{"formula": "Y at the Σ7 [-111] symmetric tilt boundary with a (321) boundary plane in bcc Mo", "case": "solute on the Mo site 2.3 Å away from the interface plane, boundary area of 0.93 nm² per solute atom", "xc": "DFT (r2SCAN)", "remark": "this method missed its lab check", "segregation energy from a substitutional site in bulk Mo (negative if bound) [eV]": -1.07}